Simulation summary

An O atom (bonded to 2 Ga and 1 Zn; 3.24 Å from the defect) at an O vacancy holding one H (charge -1; as H on metal; the missing O was bonded to 2 In and 1 Ga; nearest metals Zn at 1.7 Å, In at 2.0 Å, In at 2.5 Å, Zn at 3.0 Å and Ga at 3.5 Å) in amorphous InGaZnO4 (cooled at 270 K/ps) was studied in HSE06 on r2SCAN geometries (remark: such values missed their lab check; a learned potential made the glass; it may ionize in a larger cell; metals trap two of the electrons, and in HSE06 such forms are almost never as stable as charge +1), where its quadrupole coupling C_Q of ¹⁷O equals 5.58 MHz.